r2SCAN predicts that Ni2AuAgSn4 [P2/m] has an elastic Debye temperature θD of 248.0 K. mBEEF gives TaWNbC3 [P3m1] an atomic volume of 10.7 A^3/atom.